First-principles data

[transition-state theory on HSE06-D3(BJ)//r2SCAN+rVV10] a-HfO2 (6.7 OH/nm²), reaction MoCl5 → MoCl4* + Cl*, 1.19 nm² cell, gas at 10 Pa (remark: r2SCAN+rVV10 missed its lab check on sticking probabilities; includes a rearrangement of the surface; one patch of a glass that a learned potential made; other bonds change too): Arrhenius activation energy of the reaction from the adsorbed state at 250 °C = 0.20 eV, log10 k_fwd (k_fwd in s⁻¹, adsorbed reactant) at 250 °C = 10.1
[r2SCAN+rVV10] clean ruthenium (0001) surface, reaction C2H5O* → C2H4O + H* at a full inhibitor layer of ethanol (bound by EtOH → C2H5O* + ½ H2; 5.7 per nm²), 1.57 nm² cell: dTS(C–H) of the bond cleaved in the reaction = 1.56 Å, smallest of the 3 scissile oxygen–ruthenium bond distances at the transition state = 2.11 Å, longest oxygen–ruthenium distance in the transition state among the 3 such bonds broken in the reaction = 2.78 Å, lower bound on the imaginary frequency of the transition state = 805 cm^-1, zero-point vibrational energy correction to the reaction barrier = -0.18 eV
[BEEF-vdW on rescaled rev-vdW-DF2 geometries] substitutional Zn at the Si site 0.4 Å below the Sc-terminated ScSi(010) surface, axes c < a < b (remark: the same calculation in rev-vdW-DF2 missed its lab check on pure metals): ΔE_sub (Zn from Zn(s), Si to Si(s)) = 0.78 eV
[rev-vdW-DF2] Sc(C2H4)I2(ads) → ScI2(ads) + C2H4(ads) on mixed-terminated (Al/Sc) Al3Sc(111) (remark: this method puts whole depositions too far uphill): ΔE_rxn (species adsorbed separately) = 0.09 eV
[ωB97M-V without VV10//ωB97X-D3(BJ)] gaseous BBr3(NCMe), name: (acetonitrile)tribromoboron: dipole moment = 9.51 D
[rev-vdW-DF2] Co(CH3N(CH3)CH2CHN(CH3)CH3)Cl adsorbed on Co(0001): net Bader charge of the adsorbate = -0.34 e, ΔWF on adsorption, 1.33 nm² per adsorbate = -1.45 eV, maximum harmonic vibrational wavenumber of the adsorbate = 3074 cm^-1
[optB88-vdW//r2SCAN+rVV10] bare Mo(110), inhibitor layer of 1-hexyne (bound by BuCCH → C6H9* + ½ H2), 1.54 nm² cell (remark: r2SCAN+rVV10 missed its lab check on layers' densities and losses): number of molecules per unit area at saturation (until sites run out or further molecules gain over 2.0 eV less than the first) = 5.9 molecules per nm²
[r2SCAN + Boltzmann transport with a constant mean free path] Li4Ba3Sb4 (No. 71), r2SCAN structure, axes a < b < c (remark: this method missed its lab check; without dispersion, so weakly bound layers or chains may lie too far apart; its Fermi surface is small, so slight doping could change this greatly; it has a gap, or nearly one, in some functional, so may be no metal; a component's sign depends on the scattering that is assumed; so anisotropic that a polycrystal's value can lie far from the mean; numerically unsure, as it hardly conducts in one direction): ordinary low-field Hall coefficient RH for B ∥ a at 295 K (negative for electrons) = 653 ×10⁻¹⁰ m³/C, low-field Hall coefficient R0 for H ∥ b at T = 295 K = 1030 ×10⁻¹⁰ m³/C, RH (ordinary, B → 0, B ∥ c, T = 295 K, negative if electron-like) = -57.9 ×10⁻¹⁰ m³/C, orientation-averaged normal Hall coefficient at 295 K (low field, negative for n-type conduction) = 540 ×10⁻¹⁰ m³/C